Calculated properties

Calculations on monoclinic MnSeS [C2/m] with r²SCAN with spin–orbit coupling yield an E_MCA of 0.087 meV per magnetic atom and a μ₀H_K of 1.0 T. Calculations on cubic MgZrCoPt [F4̄3m] with r²SCAN with spin–orbit coupling yield an E_MCA of -1.0 meV per magnetic atom. With r²SCAN with spin–orbit coupling, we obtain for orthorhombic Fe₅Pt [Cmmm] an E_MCA of 0.049 meV per magnetic atom and a μ₀H_K of 0.57 T. Calculations on monoclinic Ac₂TiVS₆ [P2₁/c] with r²SCAN with spin–orbit coupling yield an E_MCA of 0.015 meV per magnetic atom. Calculations on Fe3Ir [P63/mmc] with r²SCAN with spin–orbit coupling yield an E_MCA of 1.0 meV per magnetic atom. Calculations on rhombohedral CrCl3 [R-3] with r²SCAN with spin–orbit coupling yield an E_MCA of -0.0056 meV per magnetic atom. With r²SCAN with spin–orbit coupling, we obtain for tetragonal Fe₆RhPt [P4/mmm] an E_MCA of -0.24 meV per magnetic atom. Calculations on orthorhombic MnFe₆B₂ [Immm] with r²SCAN with spin–orbit coupling yield an E_MCA of 0.039 meV per magnetic atom. Calculations on tetragonal HfMnRu₂ [P4/mmm] with r²SCAN with spin–orbit coupling yield an E_MCA of -0.28 meV per magnetic atom. With r²SCAN with spin–orbit coupling, we obtain for tetragonal MgNb₂Co₂ [P4/mbm] an E_MCA of 0.17 meV per magnetic atom. Calculations on tetragonal MnFe₂Ir [P4/mmm] with r²SCAN with spin–orbit coupling yield an E_MCA of 1.4 meV per magnetic atom. With r²SCAN with spin–orbit coupling, we obtain for monoclinic V₅Se₄S₄ [C2/m] an E_MCA of 0.028 meV per magnetic atom. Calculations on V3Ru4Ga [Pmmm] with r²SCAN with spin–orbit coupling yield an E_MCA of 0.019 meV per magnetic atom. Calculations on rhombohedral CoPd₃ [R3̄m] with r²SCAN with spin–orbit coupling yield an E_MCA of 1.0 meV per magnetic atom.